First-principles data

crystal, case, method, remark, result
a-InGaZnO (In:Ga:Zn = 3:1:2), "In atom (bonded to 6 O; 3.95 Å from the defect) at an O vacancy holding one H (charge +1; as H on metal; the missing O was bonded to 2 In, 1 Ga and 1 Zn; nearest metals In at 2.0 Å, In at 2.2 Å, Ga at 2.3 Å, Zn at 2.9 Å and Ga at 3.3 Å)", LAK on r2SCAN geometries, "such values missed their lab check, which had only other elements; a learned potential made the glass", ¹¹⁵In NQCC (C_Q) 232 MHz
low-density amorphous InGaZnO4 (5.24 g/cm³), "In atom (bonded to 5 O; to 4 O without the defect; 3.15 Å from the defect) at an O vacancy (charge +2; the missing O was bonded to 2 In and 2 Zn; nearest metals Zn at 2.3 Å, Zn at 3.1 Å, In at 3.1 Å and In at 3.2 Å)", DFT (r2SCAN), "such values missed their lab check, which had only other elements; a learned potential made the glass", ¹¹⁵In NQCC (C_Q) 244 MHz; quadrupole asymmetry parameter η 0.58